{"compound": "reaction Ti(NH3)CpCl2* → Ti(NH3)CpCl* + Cl* on N/Ti-terminated TiN(100)", "method": "optB88-vdW//rev-vdW-DF2", "remark": "the same calculation in rev-vdW-DF2 missed its lab check", "reaction barrier measured from the adsorbed reactant [eV]": 0.18}
{"compound": "reaction AlH* → Al* + H* on the Al/Ru-terminated RuAl(110) surface", "method": "optB88-vdW//rev-vdW-DF2", "remark": "the same calculation in rev-vdW-DF2 missed its lab check", "reaction barrier measured from the adsorbed reactant [eV]": 0.03}
{"compound": "the reaction CH3CH2OH* → CH3CH2O* + H* on Ru(0001) precovered with 4.9 C2H5 per nm²", "system": "1.02 nm² cell", "method": "rev-vdW-DF2", "remark": "this method missed its lab check on clean surfaces' barriers; the layer has a lower arrangement that the search missed; the layer rearranges into a lower form than its reference; the search may have missed a lower arrangement of the layer", "reaction barrier measured from the adsorbed reactant [eV]": 0.46, "reverse activation energy relative to the separately adsorbed products [eV]": 0.93, "transition-state energy relative to that on the clean surface, both referenced to the gas phase [eV]": -0.05}
{"compound": "bond cleavage in CH3CH2I* to yield CH3CHI* and H* on Ir(111) with an acetylacetonate adlayer of 3.1 ligands nm⁻²", "system": "1.61 nm² cell, acac: acetylacetonate", "method": "rev-vdW-DF2", "remark": "this method missed its lab check on clean surfaces' barriers; the layer has a lower arrangement that the search missed; the layer rearranges into a higher form than its reference, and a lower one may exist; the search may have missed a lower arrangement of the layer", "reaction barrier measured from the adsorbed reactant [eV]": 2.03, "E_TS relative to the gas-phase reactant [eV]": 1.65}
{"compound": "the reaction Hf(Cp)* → Hf(cyclo[CCHCHCHCH])* + H* on Hf/N-terminated HfN(100)", "method": "optB88-vdW//rev-vdW-DF2", "remark": "the same calculation in rev-vdW-DF2 missed its lab check", "reaction barrier measured from the adsorbed reactant [eV]": 1.21}
{"compound": "CHCC(ads) → CCC(ads) + H(ads) on CoSi2(110) with mixed Co/Si termination", "method": "RPBE//rev-vdW-DF2", "reaction barrier measured from the adsorbed reactant [eV]": 1.53}
{"compound": "the reaction SiH3N(CH3)2* → SiH2N(CH3)2* + H* on Ru/Si-terminated CsCl-type RuSi(110) precovered with 2.1 tmm per nm²", "system": "0.97 nm² cell, tmm: trimethylenemethane", "method": "r2SCAN+rVV10//rev-vdW-DF2", "remark": "the same calculation in rev-vdW-DF2 missed its lab check on clean surfaces' barriers; an adsorbed state may be short-lived; it may split as it lands", "reaction barrier measured from the adsorbed reactant [eV]": 0.43}
{"compound": "dissociation of adsorbed AlH(CH3)2 into adsorbed AlH(CH3) and CH3 on the Al-terminated Ni2Al3(10-11) surface", "method": "rev-vdW-DF2", "remark": "this method missed its lab check", "reaction barrier measured from the adsorbed reactant [eV]": 0.18, "E_TS relative to the gas-phase reactant [eV]": -1.64}
{"compound": "CH3CCHC(CH2)O* dissociation to CH2CCHC(CH2)O* and H* on NiSi(010) with mixed Ni/Si termination (indexed with b < a < c)", "method": "optB88-vdW//rev-vdW-DF2", "remark": "the same calculation in rev-vdW-DF2 missed its lab check", "reaction barrier measured from the adsorbed reactant [eV]": 0.98}
{"compound": "the reaction Si3H8* → SiH3SiH2* + SiH3* on Si-terminated NiSi2(111) precovered with 15.6 Si per nm²", "system": "1.15 nm² cell", "method": "rev-vdW-DF2", "remark": "this method missed its lab check on clean surfaces' barriers", "reaction barrier measured from the adsorbed reactant [eV]": 1.05, "E_TS relative to the gas-phase reactant [eV]": 0.60, "transition-state energy relative to that on the clean surface, both referenced to the gas phase [eV]": 0.30}
{"compound": "rearrangement of adsorbed Ta(CH3O)2(NH2) to adsorbed Ta(CH3OH)(CH3O)(NH) on the N-terminated (10-11) surface of ε-TaN", "method": "rev-vdW-DF2", "remark": "this method missed its lab check", "reaction barrier measured from the adsorbed reactant [eV]": 1.34}
{"compound": "the reaction (CH3)3CNH2* → (CH3)3CNH* + H* on Mo(110) precovered with 2.7 CH2CHCH2 per nm²", "system": "1.12 nm² cell", "method": "optB88-vdW//rev-vdW-DF2", "remark": "the same calculation in rev-vdW-DF2 missed its lab check on clean surfaces' barriers; the barrier may be too high, as the path starts above the reactants' lowest state", "reaction barrier measured from the adsorbed reactant [eV]": 0.89, "transition-state energy relative to that on the clean surface, both referenced to the gas phase [eV]": 0.50}